Calculations on the reaction O-H* + Ru(tmm)(CO)3 → O-Ru(CO)3(tmm·H)* (Ru(tmm)(CO)3 = tricarbonyl(trimethylenemethane)ruthenium) at a full inhibitor layer of acetic acid (bound by AcOH + OH* → C2H3O2* + H2O; 3.8 per nm²), less one molecule per cell, on disordered RuO2 layer on Ru(0001), with 3.8 OH per nm² (a model of ruthenium's native oxide) (1.57 nm² cell) with rev-vdW-DF2//r²SCAN+rVV10 (remark: not checked against measurements; its electronic state is in doubt; one patch of a glass that a learned potential made; other bonds change too; the reference layer relaxed to a lower form) yield a transition-state energy (relative to the separated reactants) of 0.60 eV, an activation barrier (from the adsorbed state) of 1.21 eV, a shift of the transition-state energy by the inhibitor (inhibited less uninhibited surface, each at its best site) of 0.49 eV and a reaction energy (from the separated reactants to the adsorbed products) of 0.05 eV. Calculations on the reaction [C5H13O2Si]* + Ru(tmm)(CO)3 → [C5H13O2Si]Ru(tmm)(CO)2* + CO (Ru(tmm)(CO)3 = tricarbonyl(trimethylenemethane)ruthenium) at a full inhibitor layer of trimethoxy(propyl)silane (bound by Si(nPr)(OMe)3 + H* → SiC5H13O2* + CH4O; 2.8 per nm²), less one molecule per cell, on a-SiO₂ (4.1 OH/nm²) (10 Pa gas pressure, 1.45 nm² cell) with transition-state theory on r²SCAN+rVV10 (remark: not checked against measurements; an unconfirmed saddle; one patch of a glass that a learned potential made; the slab has a lower form; with estimated vibrations) yield a log10 of the prefactor of the reaction from the adsorbed state in s⁻¹ (250 °C) of 12.1 and a log10 of the rate constant of the reaction from the adsorbed state in s⁻¹ (250 °C) of -8.0. With RPBE//rev-vdW-DF2, we obtain for the reaction Ru(tmm)(CO)3* → Ru(tmm)(CO)2* + CO* on Ru(0001) precovered with 1.9 tmm per nm² (1.59 nm² cell, tmm: trimethylenemethane) an activation barrier from the adsorbed reactant of 0.03 eV and an energy of the transition state relative to the gas-phase reactant of -0.12 eV. Calculations on the band of the Si-O stretch of OH bonded to Si (mixed with the motion of the slab's own bonds; bend of OH bonded to Si; the higher in wavenumber of 2 such; one mode per cell) at the reacting site after the step H2O(g) → OH* + H* (at the two atoms of one dimer (bare Si and bare Si)) on (2×1) reconstruction of clean Si(001) (2.4 nm² surface cell) with rev-vdW-DF2 (remark: not checked against measurements; the product may have lower forms) yield an infrared intensity (per cell, field normal to the surface) of 5.5 km/mol. Calculations on randomly placed interstitial H atoms in NiSi2 (space group Fm-3m) (5.8 per 100 lattice sites, atoms at rest, averaged over directions) with PBEsol + Kubo-Greenwood (remark: not checked against measurements; the extrapolation to zero broadening is over 20% unsure) yield a residual resistivity of 8.6 μΩ cm and a residual resistivity per defect concentration of 1.5 μΩ cm per % of sites. Calculations on K substituted at the W position in non-crystalline W₂N (average over sites) with r2SCAN meta-GGA (remark: not checked against measurements; a learned potential made the glass; only 1 site gave a value; sites were chosen for an easy hop of the host's atom) yield a binding energy to a neighbouring W vacancy (positive if they attract) of 1.67 eV. Calculations on a slab model of the orthorhombic Pca21 HfO₂ (110) surface (free-standing, 8 cation layers) (c as the polar axis, unpassivated) with one-shot HSE06 on r²SCAN+rVV10 orbitals and geometries (remark: not checked against measurements) yield a surface energy (mean of both faces) of 1.67 J/m², an energy relative to the bulk monoclinic (P21/c) phase of 547.8 meV per cation and an energy of the crystal that it was cut from relative to the bulk monoclinic (P21/c) phase of 71.9 meV per cation. With r2SCAN meta-GGA, we obtain for C_Ge in diamond-cubic Ge (space group Fd3̄m, No. 227) a Bader charge of the C atom (defect charge 0) of -1.19 e. Calculations on the gas-phase dissociative ionization e⁻ + Cu(NHMe) → Cu + NHMe⁺ (rearranged) + 2 e⁻ with PBE0-D3(BJ)//ωB97X-D3(BJ) (remark: not checked against measurements) yield a thermochemical threshold energy at 0 K of 8.08 eV. With binary-encounter-Bethe (BEB) theory on Hartree-Fock orbitals with an ωB97M-V threshold, we obtain for gaseous SnH2(PMe3) (name: dihydrido(trimethylphosphine)tin) (remark: not checked against measurements) a peak total electron-impact ionization cross section of 17.6 Å² and an electron energy at the peak of the ionization cross section of 62 eV. With B2GP-PLYP-D3(BJ)//ωB97X-D3(BJ), we obtain for the gas-phase dissociative electron attachment e⁻ + RuEt(CO)2 → RuEt(CO)⁻ + CO (remark: not checked against measurements; a ground state's spin is unsure) a thermochemical threshold energy at 0 K of 0.67 eV. Calculations on the gas-phase reaction GaH2(OH) → GaH2 + OH with a collision-limit estimate on r²SCAN-D4//PBE0-D3(BJ) (remark: not checked against measurements) yield a log10 of an upper bound on the high-pressure rate constant in s⁻¹ (200 °C) of -30.9, a log10 of an upper bound on the high-pressure rate constant in s⁻¹ (300 °C) of -22.4 and a log10 of an upper bound on the high-pressure rate constant in s⁻¹ (400 °C) of -16.5. With B3LYP-D4/C-PCM with 12 explicit outer waters, we obtain for the aqueous species Ge(HO₂)₃(OH)₃²⁻ (octahedral, singlet, ligand bound by 3 O, protonated at O ×3; ligand, in any protonation state: peroxide) a mean bond length from Ge to the ligand's O of 1.949 Å, a mean bond length from Ge to hydroxide of 1.892 Å, a number of hydrogen bonds donated to the outer waters of 3 and a number of hydrogen bonds accepted from the outer waters of 10. With r2SCAN meta-GGA, we obtain for low-density a-InGaZnO₄ (5.53 g/cm³) with interstitial H (remark: a learned potential made the glass; not checked against measurements; the RPA puts such levels lower in energy) a standard deviation over samples of the transition level (+1/-1, between each charge's most stable site, counting only the hydride at -1) of 0.10 eV. With r²SCAN+rVV10, we obtain for an In adatom on a free-standing 1H-MoS₂ monolayer with a single top-side S vacancy, biaxially stretched by 4% (adsorption from the upper side, 80 sheet atoms per supercell) a highest filled level relative to the vacuum (on the atom's side) of -5.70 eV and a lowest empty level relative to the vacuum (on the atom's side) of -4.92 eV. With r²SCAN+rVV10, we obtain for Ta(NMe2)5 adsorbed on TiN(111), with a full layer of NH in the places of the next N (non-dissociative adsorption, θ = 0.68 nm⁻²) (remark: an idealized termination) a shortest nonbonded distance from adsorbate H to surface H of 2.03 Å and a largest change in Ta-N bond length on adsorption of 0.021 Å. With HSE06 hybrid DFT, we obtain for an undercoordinated Si atom with two Si neighbours and one O neighbour near the interface of a La-doped HfO₂/SiO₂ stack on Si(001) (0.5 Å beneath the top (001) surface of Si in contact with SiO₂, interface 1) (remark: one site in one model; this method failed its lab check) a transition level above valence band of Si (0/-1) of 1.12 eV, a transition level below conduction band of Si (0/-1) of 0.01 eV, a transition level above valence band of amorphous SiO2 (0/-1) of 5.04 eV, a transition level below conduction band of amorphous SiO2 (0/-1) of 2.43 eV, a transition level above valence band of amorphous HfO2 (0/-1) of 3.46 eV and a transition level below conduction band of amorphous HfO2 (0/-1) of 2.10 eV. With r²SCAN on r²SCAN+rVV10 geometries, we obtain for substitutional Hf on the Al site at the 180° domain wall lying in the (101̄0) plane of wurtzite AlN (IDB* (zigzag), biaxial (0001) strain of -2%, defect charge state +1, areal density on the wall 1/(92 Å²), wall motion with no bowing or kinks allowed) (remark: not checked against measurements) a barrier for the same area of wall without the defect of 3.798 eV. With optB88-vdW//rev-vdW-DF2, we obtain for cyclo[CH₂CH₂CH₂CH₂CH]* → cyclo[CH₂CH₂CH₂CHCH]* + H* on Si-terminated RhSi(011) (MnP type, b < a < c) (remark: not checked against measurements) a reaction energy (each species adsorbed separately) of 0.47 eV. Calculations on a Ga atom (bonded to 4 O; 1.82 Å from the defect) at an O vacancy (charge +2; the missing O was bonded to 2 Ga and 1 Zn; nearest metals Ga at 1.8 Å, Zn at 2.0 Å, Ga at 2.7 Å, Zn at 3.0 Å and Zn at 3.5 Å) in amorphous In-Ga-Zn oxide (In:Ga:Zn = 1:3:6) with HSE06 on r²SCAN geometries (remark: such values missed their lab check; a learned potential made the glass; includes a lasting rearrangement of the glass) yield a quadrupole coupling C_Q of ⁷¹Ga of -23.2 MHz. Calculations on N adsorbed on free-standing monolayer 1T-SnS₂ with rev-vdW-DF2 (remark: a further charge may be stable) yield a most stable charge with Fermi level in mid gap of 0.00 e. Calculations on the loss of one H atom from adsorbed HCOO to the Rh(111) surface, leaving CO₂* and H* with optB88-vdW//rev-vdW-DF2 (remark: the same calculation in rev-vdW-DF2 missed its lab check) yield an activation barrier from the adsorbed reactant of 1.00 eV. With harmonic transition-state theory on RPBE//rev-vdW-DF2, we obtain for the fragmentation of surface-bound CHOH into CH and OH adsorbates on NiSi(010) (Ni and Si in the terminating layer, unit cell edges b < a < c) a log10 of the forward rate constant in s⁻¹ (200 °C) of 9.9, a log10 of the forward rate constant in s⁻¹ (300 °C) of 10.4, a log10 of the forward rate constant in s⁻¹ (400 °C) of 10.9 and a log10 of the backward rate constant in s⁻¹ (300 °C, per site at unit coverages) of -3.0. Calculations on V_O-V_Sn in tetragonal rutile SnO₂ (lowest-energy configuration for each charge state) with r2SCAN meta-GGA (remark: the supercell may bias an open shell's anisotropy; not checked against measurements) yield a lowest principal value of the elastic dipole (positive if it expands the crystal) (charge -1, Fermi level at the valence band top) of -0.7 eV, a middle principal value of the elastic dipole (positive if it expands the crystal) (charge -1, Fermi level at the valence band top) of 2.4 eV and a highest principal value of the elastic dipole (positive if it expands the crystal) (charge -1, Fermi level at the valence band top) of 16.5 eV. With scalar-relativistic MP2, we obtain for a neutral Os atom interacting with a second neutral Os atom in vacuum (lowest state found, impact parameter b = 0, vs. Ecm) (remark: not checked against measurements; lacks spin-orbit coupling, which matters here) a distance of closest approach (at 100 eV) of 1.208 Å. Calculations on H₂O on AlN(101̄0) with OH on all top Al sites and H on all top N sites, one per site (non-dissociative adsorption, θ = 1.08 nm⁻²) with HSE06-D3//r²SCAN+rVV10 (remark: not checked against measurements; the surface is metastable, as it has a lower form) yield an adsorption energy (negative if bound) of -0.56 eV. Calculations on gaseous GaH2(OMe) (name: dihydrido(methoxo)gallium) with binary-encounter-Bethe (BEB) theory on Hartree-Fock orbitals with an ωB97M-V threshold (remark: not checked against measurements) yield an electron-impact ionization rate coefficient (Maxwellian electrons, kT = 2 eV) of 2e-16 m³/s, an electron-impact ionization rate coefficient (Maxwellian electrons, kT = 3 eV) of 1.6e-15 m³/s, an electron-impact ionization rate coefficient (Maxwellian electrons, kT = 5 eV) of 1.1e-14 m³/s and an electron-impact ionization rate coefficient (Maxwellian electrons, kT = 10 eV) of 5.6e-14 m³/s. With HSE06 hybrid DFT, we obtain for F on O's site next to N on O's site in alpha-Al2O3 (space group R-3c) (in its lowest form at each charge) (remark: the pair may not be bound; its two charges lie on unlike sites or axes; not checked against measurements) a transition level above valence band (+2/+1) of 0.96 eV, a pressure coefficient of the transition level's height above the valence band (+2/+1) of -14 meV/GPa and a pressure coefficient of the transition level's depth below the conduction band (+2/+1) of 65 meV/GPa. With LAK on r²SCAN geometries, we obtain for a Zn atom (bonded to 4 O; 3.86 Å from the defect) at an O vacancy (charge +2; the missing O was bonded to 1 In, 1 Ga and 2 Zn; nearest metals Ga at 1.9 Å, In at 2.4 Å, Zn at 2.4 Å, Zn at 2.9 Å and Zn at 3.0 Å) in amorphous In-Ga-Zn-O (In:Ga:Zn = 3:1:2) (remark: such values missed their lab check; a learned potential made the glass; includes a lasting rearrangement of the glass; the sign means little, as η is near 1) a quadrupole coupling C_Q of ⁶⁷Zn of -21.7 MHz. With ωB97X-D3(BJ), we obtain for the gas-phase oxidative addition Co(CH2CHCH2)(CO)2 + HCl → CoH(CH2CHCH2)Cl(CO)2 (remark: a species has a lower, rearranged form; the path may end in a higher isomer of the product) a reaction entropy at 298 K and 1 bar of -153.9 J/(mol K) and a zero-point contribution to the reaction enthalpy of 12.0 kJ/mol. With r²SCAN+rVV10, we obtain for a slab model of the orthorhombic Pca21 Hf₀.₅Zr₀.₅O₂ (101) surface (free-standing, 8 cation layers) ([001] polar axis, Hf and Zr on alternating atomic planes, pristine surfaces) (remark: not checked against measurements) an effective coordination number in cation layer 1 (counted from the polarization's positive face) of 5.2, an effective coordination number in cation layer 2 (counted from the polarization's positive face) of 6.6, an effective coordination number in cation layer 3 (counted from the polarization's positive face) of 6.7, an effective coordination number in cation layer 4 (counted from the polarization's positive face) of 6.6, an effective coordination number in cation layer 5 (counted from the polarization's positive face) of 6.5 and an effective coordination number in cation layer 6 (counted from the polarization's positive face) of 6.5. With r²SCAN-D4//ωB97X-D3(BJ), we obtain for the gas-phase ion-pair formation e⁻ + CuF(dmap) → Cu(dmap)⁺ + F⁻ + e⁻ (dmap: 1-dimethylamino-2-propoxo) (remark: not checked against measurements) a thermochemical threshold energy at 0 K of 8.25 eV.